Calculated properties

Task: estimate the DFT-PBEsol result for Cs2PbCdCl6 (No. 123) (ε_biax = -0.5% in the (001) plane).
Answer: calculated energy band gap 0.97 eV

Task: estimate the rVV10 result for GeNb3C3Sn (P3m1).
Answer: calculated energy band gap 0.00 eV

Task: estimate the HSE06@PBE result for cadmium silicon arsenide (No. 122) (constrained to the ZnSiAs2 lattice).
Answer: calculated energy band gap 1.85 eV
Experiment gives unstrained CdSiAs2 (chalcopyrite, I-42d) a band gap of 1.55 eV (298 K, direct).

Q: What does DFT-PBE give for Sn2BiTaO6 (No. 25) (constrained to the Pb2BiTaO6 lattice)?
A: The calculated energy band gap is 1.55 eV.